With r²SCAN, we obtain for Si<sub>7</sub>C (space group Pm) (at 7.5 GPa) a volume of 16 Å³/atom.
Calculations on Ti2CrN3 (space group I4/mmm) (-2.25% biaxial strain in the (001) plane) with LAK yield a net magnetic moment of 0.3 μB/atom.
Calculations on K2LiP (space group Cmcm) with PET-MAD-S 1.6 (machine-learned potential) yield a bulk modulus of 19 GPa.
With r2SCAN+D3(BJ)-ATM, we obtain for Ga<sub>2</sub>Al<sub>2</sub>In<sub>3</sub>P<sub>2</sub>As<sub>5</sub> (space group Cm) a formation energy of -0.5 eV/atom.
Calculations on pyrochlore Sn<sub>2</sub>Bi<sub>2</sub>O<sub>7</sub> (space group Fd-3m) (-1% biaxial strain in the (110) plane) with GGA-PBEsol yield a volume of 13 Å³/atom.
Calculations on Na4UO5 (space group I4/m) (+2.25% uniaxial strain along [001]) with GGA-PBEsol yield an energy relative to the unstrained cell of 2.706 meV/atom and a uniaxial stress, positive in tension of 2.878 GPa.
Calculations on Ta<sub>2</sub>WS<sub>4</sub>Se<sub>2</sub> (space group P-6m2) with HSE06+D3(BJ) yield a density of states within about 0.2 eV of the Fermi level of 0.434 states/eV per atom.
With PET-OMat-S (machine-learned potential), we obtain for Pb2Ge2SSe3 (space group Cmmm) a lowest optical phonon at the zone centre (negative if imaginary) of -162.1 cm⁻¹.
With r²SCAN, we obtain for NiCaO<sub>2</sub> (space group P4/mmm) a net magnetic moment of 0.1 μB/atom.
Calculations on CdH12TeO9 (space group R3) with HSE (remark: doubtful) yield a hole mass (harmonic mean over directions) of 7.088 m_e.
Calculations on RuNiCu (space group Imm2) (at 5 GPa) with SCAN yield a density of states within about 0.2 eV of the Fermi level of 1.308 states/eV per atom and a mean Fermi velocity of 2.254 10⁵ m/s.
Calculations on YC (space group P-6m2) with r²SCAN yield a density of states within about 0.2 eV of the Fermi level of 0.866 states/eV per atom, a mean Fermi velocity of 3.890 10⁵ m/s and an energy relative to the Cmcm structure of 346.6 meV/atom.
Calculations on Rh<sub>6</sub>TiHf (space group P4/mmm) with PBEsol+DMFT yield a calculated band gap of 0.0 eV.
With PBEsol+DMFT, we obtain for V<sub>2</sub>NbP (space group Cmcm) (-1% biaxial strain in the (001) plane) a largest lasting moment of a d shell in the paramagnet of 0.147 μB, a largest instantaneous moment of a d shell of 1.837 μB and a mass enhancement of the quasiparticles of 1.218.
Calculations on Sr<sub>2</sub>Ca<sub>2</sub>SiGe (space group P-4m2) (at 1.5 GPa) with PBEsol+D3 yield a volume of 31 Å³/atom.
Calculations on Cu<sub>2</sub>NiFe (space group I-4m2) with MACE-MPA-0 (machine-learned potential) (remark: without LO-TO splitting) yield a highest zone-center phonon frequency of 242 cm-1.
Calculations on H6InGaN2F6 (space group Cm) (+2% biaxial strain in the (001) plane) with r²SCAN yield an energy relative to the unstrained cell of 0.890 meV/atom and a mean in-plane stress, positive in tension of 1.139 GPa.
Calculations on NbTi<sub>2</sub>N<sub>3</sub> (space group Immm) (-1% biaxial strain in the (010) plane) with GGA-PBEsol yield a volume of 10 Å³/atom.
With r²SCAN, we obtain for Ti2Mo2AgCu5 (space group P4mm) a density of states within about 0.2 eV of the Fermi level of 0.433 states/eV per atom, a spin polarisation near the Fermi level of 3.57 % and a largest spin moment on one atom of 0.343 μB.
With GGA-PBEsol, we obtain for Ir<sub>5</sub>WTi<sub>3</sub>Ta<sub>3</sub> (space group Cmm2) a density of states within about 0.4 eV of the Fermi level of 0.665 states/eV per atom.
With LDA, we obtain for a two-dimensional crystal of HfS<sub>2</sub> a hole mass (harmonic mean over directions) of 0.235 m_e.
With SG4, we obtain for FeB<sub>2</sub> (space group Pmmn) a density of states within about 0.2 eV of the Fermi level of 0.297 states/eV per atom.
With TM, we obtain for OCl<sub>2</sub> (space group I4<sub>1</sub>/amd) (at 0.5 GPa) a calculated band gap of 1.2 eV.
With WC, we obtain for Ba4Pt2AuZn (space group P-6m2) (+1.6% biaxial strain in the (11-20) plane) a volume of 36 Å³/atom.